Simulation summary

| crystal | symmetry | system | functional | remark | result |
|---|---|---|---|---|---|
| Rb2MnCl5Br | I4mm | - | TASK | - | net spin moment 0.33 μ_B/atom |
| CuInAl₂Ga₂O₈ | Imm2 | - | DFT (PBEsol) | - | formation energy from the elements -2.07 eV/atom |
| AgMg₂GaS₄ | I4̄2m | - | DFT-LDA | - | formation energy from the elements -1.05 eV/atom |
| Au7Ge | Fm-3m | - | HSE06 hybrid DFT | - | formation energy from the elements 0.06 eV/atom |
| ordered Hf₀.₅Ti₀.₅Te₃ | Pm | - | rVV10 | without LO-TO splitting | highest Γ-point phonon frequency 236 cm^-1 |
| Ta₂CdCl₆ | C2/m | on the lattice of V2CdCl6 | HSE06+D3(BJ) | - | computed band gap 0.00 eV |
| ZrRhPdCu | Pmmm | - | DFT (PBEsol) | - | electron-phonon resistivity at 300 K 14.0 μΩ-cm |
| CoTiNi₂N | P4/mmm | - | r2SCAN meta-GGA | doubtful | formation energy from the elements -0.11 eV/atom |